SrAs (space group P-6m2), (11-20) surface, 12.0 Å film; r²SCAN; mean NN distance: 2.799 angstrom; vertical distance between the film's topmost and bottommost nuclei: 9.565 angstrom; minimum interatomic distance: 2.517 angstrom